Simulation summary

[r2SCAN+rVV10] Sb₂SeSI₂ (Pm), 121Sb Mössbauer spectrum: average isomer shift relative to InSb = -6.30 mm/s
[r2SCAN meta-GGA] La₂Ni₃PdSb₄ (P4̄m2), 121Sb Mössbauer spectrum: average isomer shift relative to InSb = 1.14 mm/s
[r2SCAN+rVV10] Sb (Pmma), 121Sb Mössbauer spectrum: average isomer shift relative to InSb = -2.59 mm/s
[r2SCAN meta-GGA] La₂Rh₄CuSb₃ (P4̄m2), 121Sb Mössbauer spectrum: average isomer shift relative to InSb = 2.08 mm/s
[r2SCAN meta-GGA] TiNbGe₂Sb₂ (P4mm), 121Sb Mössbauer spectrum: average isomer shift relative to InSb = 0.33 mm/s
[r2SCAN meta-GGA] CaMnSb3 (Pbcm), 121Sb Mössbauer spectrum: average isomer shift relative to InSb = -0.81 mm/s
[r2SCAN+rVV10] peretaite (CaSb₄O₄(SO₄)₂(OH)₂·2H₂O), 121Sb Mössbauer spectrum: average isomer shift relative to InSb = -5.53 mm/s
[r2SCAN+rVV10] Ca8Sb5P (I-4), 121Sb Mössbauer spectrum: average isomer shift relative to InSb = 0.96 mm/s
[r2SCAN meta-GGA] SbOCl (P2₁/c), 121Sb Mössbauer spectrum: average isomer shift relative to InSb = -5.08 mm/s